Calculated properties

Calculations on a Ta interstitial in zirconia (ZrO₂) (P4₂/nmc) with hybrid DFT (HSE06) yield a transition level (5+/3+) above Ev of 3.36 eV, a transition level (5+/3+) below Ec of 2.36 eV, a transition level (3+/+) above Ev of 3.73 eV and a transition level (3+/+) below Ec of 1.99 eV.
With r2SCAN with HSE06 band edges, we obtain for substitutional Al on the Ge site in As3 Be2 Ge2 P1 (C2) an acceptor level (0/-) above Ev of 0.04 eV and an acceptor level (0/-) below Ec of 1.29 eV.